Computed values

When CuLa₂Zn₅ in Amm2, orthorhombic is calculated with GGA-PBE, the G is 22 GPa and the modulus of elasticity is 58 GPa. We ran r2SCAN+rVV10 on Br₆Hg₂LiRb in P1, triclinic and found that its G is 4.9 GPa and its modulus of elasticity is 13 GPa. We ran r²SCAN on HgPt₂S₃ in P3̄m1, trigonal and found that its G is 28 GPa and its modulus of elasticity is 74 GPa. We ran r²SCAN on Ag₅Eu in P6/mmm, hexagonal and found that its G is 25 GPa and its modulus of elasticity is 69 GPa. We ran r2SCAN+rVV10 on C₂O₆RbSc in R3̄m, rhombohedral and found that its G is 31 GPa and its modulus of elasticity is 78 GPa. We ran r²SCAN on As₂KPt₂Y in P6₃/mmc, hexagonal and found that its G is 25 GPa and its modulus of elasticity is 66 GPa. We ran r²SCAN on Au₅Cu₂In₃Pd₂ in P4/mmm, tetragonal and found that its G is 22 GPa and its modulus of elasticity is 63 GPa. We ran r2SCAN+rVV10 on SnTe₃Tl₄ in R3̄m, rhombohedral and found that its G is 12 GPa and its modulus of elasticity is 30 GPa. When Be7B11 in C222 is calculated with GGA-PBE, the G is 205 GPa and the modulus of elasticity is 462 GPa. When Au₃Ho in Pmmn, orthorhombic is calculated with r²SCAN, the G is 32 GPa and the modulus of elasticity is 87 GPa. We ran GGA-PBE on B₂NiV in Pmma, orthorhombic and found that its G is 137 GPa and its modulus of elasticity is 349 GPa. When AlCrO₃ in R3c, rhombohedral is calculated with GGA-PBE, the G is 125 GPa and the modulus of elasticity is 314 GPa. When BFeW in Pnma, orthorhombic is calculated with r²SCAN, the G is 176.7 GPa and the modulus of elasticity is 440 GPa. We ran r²SCAN on As₆Ru₇Sc₂Ti₂ in Fmmm, orthorhombic and found that its G is 94 GPa and its modulus of elasticity is 243 GPa. When GeNV₃ in Cmcm, orthorhombic is calculated with r²SCAN, the G is 84 GPa and the modulus of elasticity is 223 GPa. We ran GGA-PBE on C49 zirconium disilicide and found that its G is 95 GPa and its modulus of elasticity is 228 GPa. When ZrSi2 (Cmcm) is measured, the Young's modulus is 234.8 GPa (ceramic, 293 K, hot pressed, grain size 20-30 um).